Computed values

reaction H2O* → OH* + H* on Ru/Si-terminated CsCl-type RuSi(110) precovered with 13.4 O per nm², simulation cell of 0.97 nm² in the surface plane by rev-vdW-DF2 (remark: the layer has a lower arrangement that the search missed; the surface itself rearranges; the layer rearranges into a higher form than its reference, and a lower one may exist; may include a further rebuilding of the surface) => O-H bond length in the transition state (breaking bond) 1.23 Å, rigid-slab imaginary frequency at the first-order saddle point, given as a positive number 911 cm⁻¹, net QTAIM charge on the adsorbate in the transition state -0.31 e, zero-point energy contribution to the forward activation barrier -0.19 eV
the reaction CH3CH(CH3)OH* → CH3CH(CH3)O* + H* on Mo(110) precovered with 5.3 I per nm², 1.12 nm² cell by rev-vdW-DF2 => O-H bond length in the transition state (breaking bond) 1.31 Å, rigid-slab imaginary frequency at the first-order saddle point, given as a positive number 1346 cm⁻¹, net QTAIM charge on the adsorbate in the transition state -0.47 e, zero-point energy contribution to the forward activation barrier -0.18 eV
H2O* + I* → HI* + OH* on the Si-terminated HfSi(210) surface (b < c < a) by rev-vdW-DF2 => O-H bond length in the transition state (breaking bond) 3.26 Å, H-I bond length in the transition state (forming bond) 1.69 Å, rigid-slab imaginary frequency at the first-order saddle point, given as a positive number 26 cm⁻¹, net QTAIM charge on the adsorbate in the transition state -0.71 e, zero-point energy contribution to the forward activation barrier -0.17 eV
the reaction CH3CH2OH* → CH3CH2O* + H* on Ir(111) precovered with 1.9 (Cp) per nm², 1.61 nm² cell by rev-vdW-DF2 (remark: the layer has a lower arrangement that the search missed) => O-H bond length in the transition state (breaking bond) 1.43 Å, rigid-slab imaginary frequency at the first-order saddle point, given as a positive number 941 cm⁻¹, net QTAIM charge on the adsorbate in the transition state -0.25 e, zero-point energy contribution to the forward activation barrier -0.18 eV